Computed values

corundum (Al2O3), Zr(Al)-N(O) complex, charge +1, spin 1/2, about C1 symmetry, nucleus: Al with 5 O at 1.81 to 2.03 Å and 1 N at 1.93 Å, 1.93 Å from the atom with the most spin by DD-PBE0 on HSE06 geometries (remark: the isotropic part lacks core polarization) -> ²⁷Al isotropic hyperfine coupling constant -23.7 MHz, axial part b of the aluminum-27 hyperfine interaction (A∥ = A_iso + 2b) 1.35 MHz
wurtzite AlN in P63mc, Hf on Al's site next to Hf on Al's site, charge +1, spin 1/2, about Cs symmetry, nucleus: Al with 4 N at 1.85 to 1.90 Å, 3.24 Å from the atom with the most spin by DFT-HSE06 (remark: the isotropic part lacks core polarization) -> ²⁷Al isotropic hyperfine coupling constant 13.2 MHz, axial part b of the aluminum-27 hyperfine interaction (A∥ = A_iso + 2b) 0.94 MHz